* Cu3Sr3Zn8 in Immm, #71, point defect Al_{Zn} (4-fold site), 12.5% Al: LDA density of states within about 0.4 eV of the Fermi energy 0.430 states/eV per atom
* Al4W in P1, #1, point defect Cu_{Al} (site 5 of 7), 1 in 24: PBEsol density of states within about 0.4 eV of the Fermi energy 0.348 states/eV per atom
* Mo3Si4 in I4/mmm, #139: LDA density of states within about 0.4 eV of the Fermi energy 0.261 states/eV per atom
* InRhZnZr in F-43m, #216, neutral point defect Zn_{In}, 32-atom cell: MS-B86bl density of states within about 0.4 eV of the Fermi energy 0.454 states/eV per atom